B2GP-PLYP-D3(BJ)//ωB97X-D3(BJ) predicts that gaseous RuH2(CO)⁺ (doublet, rearranged, cation of: carbonyldihydridoruthenium) (remark: a ground state's spin is unsure) has an electronic energy of the quartet relative to the doublet of -0.01 eV.
r2SCAN-D4//ωB97X-D3(BJ) predicts that gaseous NiF(acac)⁺ (doublet, cation of: (acetylacetonato)fluoronickel) (remark: a ground state's spin is unsure) has an electronic energy of the quartet relative to the doublet of 0.04 eV.